Ru5Pt in Pmmn, no. 59; PBEsol+SOC; mean density of states in a window of roughly ±0.4 eV centred on EF 0.965 states/eV per atom
NaBH4 in P42/nmc, no. 137, (001) facet, 11.6 Å film; r²SCAN (remark: doubtful: it includes the strain energy of another functional's geometry); specific surface energy 0.18 J/m²
TiSnSe4 in P2/m, no. 10; PBE+D3(BJ); mean density of states in a window of roughly ±0.2 eV centred on EF 0.289 states/eV per atom
HfTiVMoO8 in P2, no. 3; PBE; average volume per atom 12.5 Å³ per atom